Pd2Pt6Si (Immm), uniaxial [010] strain of -1% by DFT (PBEsol) -> DOS near EF (about ±0.2 eV) 1.012 states/eV per atom, ΔE vs. the undeformed cell 1.134 meV per atom, axial stress under uniaxial loading (tensile positive) -2.635 GPa
Ca2Ge3InIr4 (P-4m2), uniaxial [001] strain of -3.6% by BLYP -> DOS near EF (about ±0.2 eV) 0.454 states/eV per atom
Al3Cu4 (I4/mmm), uniaxial [001] strain of +0.5% by DFT (PBEsol) -> DOS near EF (about ±0.2 eV) 0.193 states/eV per atom, ΔE vs. the undeformed cell 0.084 meV per atom
PdSe2Zr6 (P-62m), under 15 GPa by vdW-DF3-opt2 -> DOS near EF (about ±0.2 eV) 0.556 states/eV per atom
HfNbS6Sn (Cm) by HSE06+D3(BJ) -> DOS near EF (about ±0.2 eV) 0.173 states/eV per atom
Ca8Pd (Fm-3m) by hybrid DFT (HSE06) (remark: doubtful) -> DOS near EF (about ±0.2 eV) 0.719 states/eV per atom, ν (Hill average) 0.268, polycrystalline P-wave velocity 4.112 km s⁻¹, speed of sound (shear waves, polycrystal) 2.314 km s⁻¹, Debye temperature derived from elastic moduli 223.2 K
O2Pr2Se (P-3m1), at the lattice parameters of Pr2O2S by r2SCAN+SOC (remark: doubtful: the run may have ended in a false, metastable or unconverged electronic or spin state) -> DOS near EF (about ±0.2 eV) 1.678 states/eV per atom, largest magnitude of the atomic orbital moment μL 0.605 μ_B
Al2CaHg2Mg (P-3m1) by WC -> DOS near EF (about ±0.2 eV) 0.345 states/eV per atom
FeP2Ta6 (P-62m) by DFT (LDA) -> DOS near EF (about ±0.2 eV) 0.715 states/eV per atom
CuNiTi4 (P4/mmm), under 8 GPa by r2SCAN+rVV10 -> DOS near EF (about ±0.2 eV) 0.573 states/eV per atom
B2Ir2Sr (Fddd) by DFT (LDA) -> DOS near EF (about ±0.2 eV) 0.176 states/eV per atom
AlGaHf6N (P3m1) by vdW-DF-C09 -> DOS near EF (about ±0.2 eV) 0.936 states/eV per atom
PbTaY (P4/nmm) by BEEF-vdW -> DOS near EF (about ±0.2 eV) 0.919 states/eV per atom
CoGa5Y (P4/mmm), +1.5% (001) biaxial strain by DFT (r2SCAN) -> DOS near EF (about ±0.2 eV) 0.259 states/eV per atom, ΔE vs. the undeformed cell 4.062 meV per atom, half-trace of the in-plane stress tensor (compression negative) 2.715 GPa
B3Mn2 (P63/mmc) by hybrid DFT (HSE06) -> DOS near EF (about ±0.2 eV) 0.187 states/eV per atom, modulus of rigidity (Hill average) 233.9 GPa, Young's modulus (Voigt–Reuss–Hill average) 565.0 GPa, elastic stiffness constant C11 543.5 GPa, elastic stiffness constant C12 195.5 GPa, elastic stiffness constant C13 168.4 GPa
AsRuTi (P-62m) by hybrid DFT (HSE06) -> DOS near EF (about ±0.2 eV) 0.460 states/eV per atom
Ga2GeN (P63/mmc), under 9 GPa by DFT (PBEsol) -> DOS near EF (about ±0.2 eV) 0.320 states/eV per atom
BiO3V (R3c), at the lattice parameters of BiNiO3 by LAK -> DOS near EF (about ±0.2 eV) 0.570 states/eV per atom, spin polarization near EF 100 %, maximum local spin moment 1.831 μ_B
AlRh4Sc2Zn (R-3m), at the lattice parameters of Sc2Rh4ZnSn by MS-B86bl -> DOS near EF (about ±0.2 eV) 0.333 states/eV per atom
Pb2In2S3Po2 (P-3m1), +2.4% biaxial strain in the (0001) plane, other dimensions held by optB88-vdW -> DOS near EF (about ±0.2 eV) 0.064 states/eV per atom
Co2La6Pd (P-31m) by SOGGA -> DOS near EF (about ±0.2 eV) 1.099 states/eV per atom
Ga2AlN2As (P3m1), on the lattice of Ga2AlN2P by DFT (PBEsol) -> DOS near EF (about ±0.2 eV) 0.166 states/eV per atom
BCo (Pnma), +3% [100]/[010] shear strain by optB88-vdW (remark: doubtful: the average over energy may be far from the value at the Fermi level itself, and can even change the other way) -> DOS near EF (about ±0.2 eV) 0.201 states/eV per atom
BTa2 (I4/mcm), uniaxial [100] strain of +1.5% by r2SCAN-L -> DOS near EF (about ±0.2 eV) 0.462 states/eV per atom